We ran HSE06 on tetragonal WIr intermetallic [#123] (remark: doubtful: it includes the strain energy of another functional's geometry) and found that its formation enthalpy is -0.34 eV atom⁻¹.
We ran HSE06 on BeMn3Se4 [Cm] and found that its CBM effective mass is 0.28 m0.